DFT results

HSE06 predicts that a neutral Te vacancy (site 3 of 3) in MgCd2Te3 (P21) (24-atom cell, from the pure elements) (remark: doubtful: it includes the strain energy of another functional's geometry) has a formation energy of 3.2 eV.
HSE06 predicts that Si substituting for Ga in La2GaAl5 (Amm2) (1 in 4) has a density of states within about 0.4 eV of the Fermi level of 0.254 states/eV per atom.
MACE-MPA-0+D3(BJ) (machine-learned potential) gives triclinic ordered LiAl$_{0.5}$Ga$_{0.5}$Se$_{0.5}$Te$_{1.5}$ (P1, no. 1) a formation energy of -0.7 eV per atom.
PET-OMat-S (machine-learned potential) predicts that rhombohedral ordered Mg$_{0.75}$Hg$_{0.25}$Te$_{0.75}$Se$_{0.25}$ (R3m, no. 160) has a formation energy of -0.8 eV per atom.